With r2SCAN+rVV10, we obtain for ZrIr2Cu [P4/mmm, tetragonal] a DOS within ~0.2 eV of E_F of 0.776 states/eV per atom and an average electron speed at the Fermi level of 3.333 10⁵ m/s. Calculations on Sr2BaAl [P4mm, tetragonal] with r2SCAN+SOC yield a DOS within ~0.2 eV of E_F of 0.763 states/eV per atom. Calculations on Mo2RuNi [Pmm2, orthorhombic] with GGA-PBEsol yield a DOS within ~0.2 eV of E_F of 0.997 states/eV per atom, an average electron speed at the Fermi level of 3.509 10⁵ m/s, a Hill-averaged shear modulus G_H of 108.7 GPa, an E_Hill of 289.1 GPa, an orientationally averaged unscreened plasma frequency of 5.566 eV and a directionally averaged resistivity–mean free path product of 6.848 10⁻¹⁶ Ω m². Calculations on Mg2ScAu [P4mm, tetragonal] with HSE yield a DOS within ~0.2 eV of E_F of 0.347 states/eV per atom. With r²SCAN, we obtain for ZrMoSi [Fmmm, orthorhombic] a DOS within ~0.2 eV of E_F of 0.675 states/eV per atom, an orientationally averaged unscreened plasma frequency of 3.590 eV and a directionally averaged resistivity–mean free path product of 14.87 10⁻¹⁶ Ω m². Calculations on antiperovskite Mn4N [Pm-3m] with r2SCAN+SOC yield a DOS within ~0.2 eV of E_F of 0.857 states/eV per atom, a highest spin moment of any atom of 3.893 μ_B and a largest orbital moment magnitude on any atom of 0.004 μ_B. As measured, it has an ordered moment of 3.85 μB (ε, for Mn, 77 K, corner site Mn I (0,0,0), neutron diffraction). Calculations on FeCo3Pt2 [P2/m, monoclinic] with HISS (remark: doubtful: it relaxed to a cell whose proportions differ from the given one's by over 8%) yield a DOS within ~0.2 eV of E_F of 0.218 states/eV per atom, a spin polarization near the Fermi level of 1.50 % and a highest spin moment of any atom of 3.419 μ_B. With BEEF-vdW, we obtain for SnFe3Ge2 [P6/mmm, hexagonal] (-1% uniaxial strain along [11-20]) a DOS within ~0.2 eV of E_F of 0.890 states/eV per atom, a spin polarization near the Fermi level of -20.08 %, a highest spin moment of any atom of 1.774 μ_B, a total energy per atom referenced to zero strain of 0.902 meV/atom and a uniaxial stress σ (positive in tension) of -1.752 GPa. With GGA-PBEsol, we obtain for Co3Al [Fm-3m, cubic] a DOS within ~0.2 eV of E_F of 1.171 states/eV per atom, an average electron speed at the Fermi level of 2.223 10⁵ m/s, a spin polarization near the Fermi level of -63.70 % and a highest spin moment of any atom of 1.714 μ_B. With LAK, we obtain for WTiSiGe3 [Amm2, orthorhombic] a DOS within ~0.2 eV of E_F of 0.346 states/eV per atom. With HISS, we obtain for TiPt2Se6 [P-3m1] (at 6 GPa) a DOS within ~0.2 eV of E_F of 0.125 states/eV per atom. Calculations on Ta2Zr3 [Fmmm, orthorhombic] with r²SCAN yield a DOS within ~0.2 eV of E_F of 1.524 states/eV per atom. With TM, we obtain for Ag3BiTe4 [C2/m, monoclinic] a DOS within ~0.2 eV of E_F of 0.383 states/eV per atom. Calculations on CsCl-type NiAl (+2% uniaxial strain along [110], other dimensions held) with revTPSS yield a DOS within ~0.2 eV of E_F of 0.421 states/eV per atom, an average electron speed at the Fermi level of 6.930 10⁵ m/s, a total energy per atom referenced to zero strain of 4.637 meV/atom and a uniaxial stress σ (positive in tension) of 6.344 GPa. With r²SCAN, we obtain for GaMg2Ge [R3m, rhombohedral] a DOS within ~0.2 eV of E_F of 0.360 states/eV per atom, an average electron speed at the Fermi level of 8.374 10⁵ m/s, an orientationally averaged unscreened plasma frequency of 6.071 eV, an intraband plasma frequency ω_p (E ∥ ab) of 4.573 eV, an unscreened plasma frequency along c of 8.291 eV and a directionally averaged resistivity–mean free path product of 12.97 10⁻¹⁶ Ω m². Calculations on LaSc2Ga3 [P4/mmm, tetragonal] (-1.6% biaxial strain in the (001) plane) with rev-vdW-DF2 yield a DOS within ~0.2 eV of E_F of 0.514 states/eV per atom, a total energy per atom referenced to zero strain of 3.491 meV/atom and a ⟨σ_∥⟩ (tension positive) of -1.539 GPa. With MS0, we obtain for LaAu2Sn2 [I4/mmm, tetragonal] (on the lattice of LaAu2Ge2) a DOS within ~0.2 eV of E_F of 0.270 states/eV per atom. With r2SCAN+D3(BJ)-ATM, we obtain for TaAu5 [C2/m, monoclinic] a DOS within ~0.2 eV of E_F of 0.414 states/eV per atom. Calculations on CuAlTe2 [R3m] (+1.5% uniaxial strain along [1-100]) with rev-vdW-DF2 yield a DOS within ~0.2 eV of E_F of 0.101 states/eV per atom. Calculations on Ba2CrO4 [I4/mmm, tetragonal] (on the lattice of Ba2MoO4) with PBEsol+SOC yield a DOS within ~0.2 eV of E_F of 0.536 states/eV per atom, a highest spin moment of any atom of 1.864 μ_B and a largest orbital moment magnitude on any atom of 0.044 μ_B. With WC, we obtain for Mg2Ni3In [R-3m] a DOS within ~0.2 eV of E_F of 0.645 states/eV per atom. With MS2, we obtain for TiPtAl5 [P4/mmm, tetragonal] a DOS within ~0.2 eV of E_F of 0.453 states/eV per atom. Calculations on Sc2SiS [R-3m] with GGA-PBEsol yield a DOS within ~0.2 eV of E_F of 0.366 states/eV per atom, an average electron speed at the Fermi level of 3.944 10⁵ m/s, a Hill-averaged shear modulus G_H of 37.97 GPa, an E_Hill of 99.92 GPa, an elastic modulus C11 of 121.5 GPa and an elastic modulus C12 of 70.93 GPa. Calculations on Ag7Cu [Fm-3m, cubic] with LAK yield a DOS within ~0.2 eV of E_F of 0.272 states/eV per atom.